Simulation summary

According to transition-state theory on HSE06-D3(BJ)//r2SCAN+rVV10, the reaction Hf(NMe2)4 → HfC8H24N4(H)* (in which the surface's O-H bond parts, with what it took from the surface in brackets; Hf(NMe2)4 = tetrakis(dimethylamido)hafnium) at a full inhibitor layer of butyltrihydroxysilane (bound by Si(nBu)(OH)3 + OH* → SiC4H11O3* + H2O; 4.2 per nm²), less one molecule per cell, on OH-terminated amorphous HfO₂ (6.7 OH nm⁻²) (1.19 nm² supercell, gas pressure 10 Pa) (remark: not checked against measurements; from a constrained structure, not a true saddle; one patch of a glass that a learned potential made; the product can fall back, so it assumes a further step that takes 1 s; the reference layer relaxed to a lower form; with estimated vibrations) has a log10 of the net rate per site in s⁻¹, ignoring competing reactions (150 °C) of -4.8, a log10 of the net rate per site in s⁻¹, ignoring competing reactions (250 °C) of -7.8 and a log10 of the net rate per site in s⁻¹, ignoring competing reactions (350 °C) of -9.9.
At the transition-state theory on HSE06-D3(BJ)//r2SCAN+rVV10 level, the reaction MoCl5 → MoCl4* + Cl* at a full inhibitor layer of 1,2-ethanedithiol (bound by ethanedithiol + OH* → C2H5S2* + H2O; 2.7 per nm²) on OH-terminated amorphous Al₂O₃ (7.2 OH nm⁻²) (1.11 nm² supercell, gas pressure 10 Pa) (remark: not checked against measurements; from a constrained structure, not a true saddle; its electronic state is in doubt; one patch of a glass that a learned potential made; the product can fall back, so it assumes a further step that takes 1 s; the slab has a lower form; with estimated vibrations) shows a log10 of the net rate per site in s⁻¹, ignoring competing reactions (250 °C) of -10.3, a log10 of the net rate per site in s⁻¹, ignoring competing reactions (400 °C) of -11.0 and a log10 of the net rate per site in s⁻¹, ignoring competing reactions (550 °C) of -11.5.
According to RPBE//r2SCAN+rVV10, the reaction C7H5O2* → C7H5O* + O* at a full inhibitor layer of benzoic acid (bound by PhCOOH → C7H5O2* + ½ H2; 5.6 per nm²) on pristine (100) surface of TiN (1.78 nm² supercell) (remark: r2SCAN+rVV10 missed its lab check on layers' densities and losses; the products may lie far above their lowest places) has a reaction energy (to the adsorbed products) of 2.59 eV.
According to ωB97M-V//r2SCAN+rVV10, the reaction MoCp2H2 → MoH(C5H5)2* + H* (MoCp2H2 = bis(cyclopentadienyl)dihydridomolybdenum) on OH-terminated amorphous Ta₂O₅ (4.7 OH nm⁻²) (1.27 nm² supercell) (remark: r2SCAN+rVV10 missed its lab check on barriers; one patch of a glass that a learned potential made; the slab has a lower form) has an activation barrier (from the adsorbed state) of 1.95 eV and a transition-state energy (relative to the separated reactants) of 0.46 eV.